crystal & symmetry & system & functional & remark & result \\
\hline
Zn$_2$STe & #156 & uniaxial [1-100] strain of -1.5% & Stillinger-Weber (force field) & - & mean atomic volume 24.1 Å³/atom \\
Fe2OSe & Cmmm & -1% biaxial strain in the (001) plane & optB86b-vdW+U & - & net magnetic moment μ 0.00 μB/atom \\
barium antimonide (BaSb$_2$) & #11 & - & PBEsol & doubtful & density of states within about 0.2 eV of the Fermi energy 0.129 states/eV per atom \\
barium titanium tin oxide (Ba$_3$Ti$_2$SnO$_9$) & #25 & ε = +1.6% along [100], all other strain components zero & PBE & - & E(ε) − E(0) 2.421 meV/atom; longitudinal stress in uniaxial tension (+) or compression (−) 3.727 GPa \\